Computed values

LiCo$_3$Fe$_3$Ge$_4$ (space group No. 160) by GGA-PBEsol → density of states within about 0.4 eV of the Fermi level 0.851 states/eV per atom, spin polarisation near the Fermi level -36.82 %, largest spin moment on one atom 1.888 μB
L12 Pt$_3$In, Ga substituting for In, 1/8 substitution by optB88-vdW → density of states within about 0.4 eV of the Fermi level 0.654 states/eV per atom
LaHg2 (space group P6/mmm) by r²SCAN → density of states within about 0.4 eV of the Fermi level 0.641 states/eV per atom
Ta4NbWC2N4 (space group Imm2) by revPBE → density of states within about 0.4 eV of the Fermi level 0.150 states/eV per atom
Ti3Nb3Al2C4 (space group P3m1) by r²SCAN → density of states within about 0.4 eV of the Fermi level 0.312 states/eV per atom
Hf$_3$MoW$_2$N$_6$ (space group No. 189) by rSCAN → density of states within about 0.4 eV of the Fermi level 0.350 states/eV per atom
Ta$_2$NbC$_3$ (space group No. 139), B substituting for C (next to 4 Nb and 2 Ta), 1/15 substitution by GGA-PBEsol → density of states within about 0.4 eV of the Fermi level 0.307 states/eV per atom
MoP (space group No. 187), at a (0001) biaxial strain of +2% by GGA-PBE → density of states within about 0.4 eV of the Fermi level 0.453 states/eV per atom